First-principles data

Crystal & Symmetry & System & Theory & Remark & Result \\
\hline
delafossite YbAgO$_{2}$ & - & neutral interstitial oxygen, 28-atom simulation cell & DFT (r2SCAN) & - & maximum host-atom displacement 0.296 angstrom \\
SrRuSi$_{3}$ & I4mm & (100)-oriented surface, 6.3 Å thick layer & HSEsol & doubtful: it includes the strain energy of another functional's geometry & surface energy σ 1.2 J m-2 \\
Co$_{6}$Ga$_{5}$Ge & Cmmm & - & DFT (r2SCAN) & doubtful & cell volume per atom 12 Å³ per atom \\
Sc$_{3}$Co$_{2}$Si$_{4}$ & C2/m & - & DFT-PBEsol & - & K$_{0}$ 134 GPa \\
RaCrS$_{2}$ & P4/nmm & arsenic on the sulfur site (6-fold site), 1 in every 16 substituted & HSE12s & - & total spin magnetic moment of the cell 31 μ_B; highest spin moment of any atom 3.503 μ_B \\
ZrNb$_{2}$C$_{2}$ & Immm & (100)-oriented surface, 9.7 Å thick layer & HSEsol & - & electron work function 3.5 eV \\
Cu$_{3}$AsTe$_{4}$ & Pmn2$_{1}$ & antimony on the arsenic site, 1 in every 4 substituted & hybrid DFT (HSE06) & - & substitutional energy -0.2 eV \\
YNi2In & R-3m & (11-20) surface, 4.4 Å film & MACE-MPA-0 (machine-learned potential) & - & surface energy σ 1.0 J m-2 \\
SnSSe & F$\bar{4}$3m & (110)-oriented surface, 9.4 Å thick layer & DFT (LDA) & - & electron affinity χ 5.3 eV \\
Cd$_{2}$Zn$_{2}$SSe$_{3}$ & P3m1 & neutral interstitial hydrogen atom, 32-atom supercell, elemental reference states & DFT-PBEsol & - & formation energy E$_{f}$ 1.9 eV \\
Nb$_{4}$W$_{2}$Si$_{3}$Ge & Amm2 & - & MACE-MPA-0 (machine-learned potential) & - & cell volume per atom 15 Å³ per atom \\
FeAs$_{4}$ & C2/m & (110)-oriented surface, 10.5 Å thick layer & HSE12s & - & ionisation energy 5.1 eV \\
V3WCr & C2/m & (001) surface, 17.5 Å film & hybrid DFT (HSE06) & - & electron work function 3.7 eV \\
Sc2BiSbTe6 & P1 & Ti substituting for Sc (site 2 of 2), 1 in 6 & r2SCAN+rVV10 & - & total spin magnetic moment of the cell 1 μ_B; highest spin moment of any atom 0.936 μ_B \\
ScNiSn & P$\bar{6}$2m & neutral tin-on-scandium antisite, 27-atom simulation cell & hybrid DFT (HSE06) & - & electronic density of states near the Fermi level (within about 0.4 eV) 0.270 states/eV per atom \\
WO$_{3}$ & P$\bar{4}$2$_{1}$m & ruthenium on the tungsten site, 1 in every 8 substituted & DFT (r2SCAN) & doubtful & highest spin moment of any atom 0.864 μ_B \\